An O atom (bonded to 1 In, 1 Ga and 2 Zn; 3.02 Å from the defect) at an O vacancy (charge 0; the missing O was bonded to 1 Ga and 3 Zn; nearest metals Ga at 1.5 Å, Zn at 1.5 Å, Zn at 2.6 Å, Zn at 2.7 Å and Ga at 3.6 Å) in amorphous InGaZnO4 was studied in LAK on r2SCAN geometries (remark: such values missed their lab check; a learned potential made the glass), where its oxygen-17 quadrupolar coupling C_Q equals 2.99 MHz.
Within LAK on r2SCAN geometries, an O atom (bonded to 2 In and 2 Zn; 2.25 Å from the defect) at an O vacancy holding two H (charge +2; as one H on metal and a hydroxyl; the missing O was bonded to 4 In; nearest metals In at 1.9 Å, In at 2.2 Å, In at 2.3 Å, In at 2.3 Å and Zn at 3.5 Å) in amorphous In-Zn-O with In:Zn = 1:1 (remark: such values missed their lab check; a learned potential made the glass) is found to have an oxygen-17 quadrupolar coupling C_Q of 4.34 MHz.
An O atom (bonded to 1 In and 2 Ga at 1.82 to 2.14 Å) in non-crystalline In–Ga–Zn oxide with [In]:[Ga]:[Zn] = 2:1:1 (pristine structure from quench run 4) was studied in LAK on r2SCAN geometries (remark: such values missed their lab check; a learned potential made the glass), where its oxygen-17 quadrupolar coupling C_Q equals 5.41 MHz.
Within HSE06 on r2SCAN geometries, an O atom (bonded to 3 In and 1 Zn; 2.63 Å from the defect) at an O vacancy holding two H (charge 0; as two H on metals; the missing O was bonded to 3 In; nearest metals In at 2.0 Å, In at 2.1 Å, In at 2.3 Å, In at 2.8 Å and In at 3.3 Å) in amorphous In-Zn-O with In:Zn = 5:1 (remark: such values missed their lab check; a learned potential made the glass) is found to have an oxygen-17 quadrupolar coupling C_Q of 5.04 MHz.
Within LAK on r2SCAN geometries, an O atom (bonded to 1 In, 1 Ga and 1 Zn; 3.99 Å from the defect) at interstitial H (charge +1; as a hydroxyl; nearest metals Zn at 2.5 Å, Zn at 2.5 Å, In at 2.5 Å, Ga at 2.8 Å and Ga at 2.8 Å) in non-crystalline In–Ga–Zn oxide with [In]:[Ga]:[Zn] = 4:2:3 (remark: such values missed their lab check; a learned potential made the glass) is found to have an oxygen-17 quadrupolar coupling C_Q of 4.19 MHz.
Within HSE06 on r2SCAN geometries, an O atom (bonded to 3 Zn at 1.90 to 1.95 Å) in amorphous In-Ga-Zn oxide (In:Ga:Zn = 2:1:2) (defect-free, quenched sample 3) (remark: such values missed their lab check; a learned potential made the glass; the sign means little, as η is near 1) is found to have an oxygen-17 quadrupolar coupling C_Q of 3.80 MHz.
An O atom (bonded to 3 In and 1 Ga at 1.87 to 2.44 Å) in amorphous In-Ga-Zn oxide (In:Ga:Zn = 2:2:1) (defect-free, quenched sample 4) was studied in r2SCAN with semicore states (remark: such values missed their lab check; a learned potential made the glass), where its oxygen-17 quadrupolar coupling C_Q equals 2.62 MHz.
Within LAK on r2SCAN geometries, an O atom (bonded to 2 In and 1 Ga; 3.01 Å from the defect) at an O vacancy (charge +2; the missing O was bonded to 3 In; nearest metals In at 2.1 Å, In at 2.2 Å, In at 2.6 Å, In at 2.7 Å and Zn at 3.6 Å) in non-crystalline In–Ga–Zn oxide with [In]:[Ga]:[Zn] = 3:1:2 (remark: such values missed their lab check; a learned potential made the glass; the sign means little, as η is near 1) is found to have an oxygen-17 quadrupolar coupling C_Q of 5.20 MHz.
An O atom (bonded to 4 In; to 3 In without the defect; 2.84 Å from the defect) at interstitial H (charge -1; as H on metal; nearest metals In at 1.8 Å, In at 2.0 Å, Ga at 3.3 Å, Ga at 3.4 Å and Ga at 3.5 Å) in amorphous In-Ga-O with In:Ga = 3:1 was studied in HSE06 on r2SCAN geometries (remark: such values missed their lab check; a learned potential made the glass; usually not the lowest form at this charge; includes a lasting rearrangement of the glass), where its oxygen-17 quadrupolar coupling C_Q equals -1.73 MHz.
Within r2SCAN with semicore states, an O atom (bonded to 2 In and 1 Ga at 1.86 to 2.22 Å) in non-crystalline In–Ga–Zn oxide with [In]:[Ga]:[Zn] = 5:1:6 (pristine structure from quench run 1) (remark: such values missed their lab check; a learned potential made the glass) is found to have an oxygen-17 quadrupolar coupling C_Q of 3.65 MHz.
Within r2SCAN meta-GGA, an O atom (bonded to 2 In and 1 Zn; 2.69 Å from the defect) at an O vacancy (charge +2; the missing O was bonded to 1 In, 1 Ga and 2 Zn; nearest metals Ga at 2.0 Å, Zn at 2.1 Å, Zn at 2.6 Å, In at 2.7 Å and Zn at 3.2 Å) in amorphous In-Ga-Zn oxide (In:Ga:Zn = 1:1:4) (remark: such values missed their lab check; a learned potential made the glass; includes a lasting rearrangement of the glass) is found to have an oxygen-17 quadrupolar coupling C_Q of 4.80 MHz and an electric-field-gradient (EFG) asymmetry η of 0.75.
Within LAK on r2SCAN geometries, an O atom (of a hydroxyl; neighbours Zn at 1.98 Å (which has 5 O), In at 2.15 Å (6 O); H at 0.982 Å; 0.98 Å from the defect) at interstitial H (charge -1; as a hydroxyl; nearest metals Zn at 2.4 Å, In at 2.7 Å, In at 2.8 Å, Ga at 2.8 Å and Ga at 3.0 Å) in non-crystalline In–Ga–Zn oxide with [In]:[Ga]:[Zn] = 1:3:2 (remark: such values missed their lab check; a learned potential made the glass; it may ionize in a larger cell; metals trap two of the electrons, and in HSE06 such forms are almost never as stable as charge +1) is found to have an oxygen-17 quadrupolar coupling C_Q of 5.44 MHz and an electric-field-gradient (EFG) asymmetry η of 0.85.